Computed values

| compound | space group | system | method | remark | result |
|---|---|---|---|---|---|
| SrIn5 | P6/mmm | +1.12% shear strain between [11-20] and [0001] | DFT-HSE06 | - | theoretical electronic band gap 0.00 eV |
| Fe3GaSi2 | P6/mmm | -0.8% (0001) biaxial strain | DFT-r2SCAN | - | magnetic moment per atom 0.00 Bohr magnetons per atom |
| MgGa2TeSe3 | P1 | - | rev-vdW-DF2 | doubtful: it includes the strain energy of another functional's geometry | formation energy -0.69 eV per atom |
| CsRbSrTe2O8 | R3m | - | HISS | - | theoretical electronic band gap 5.63 eV |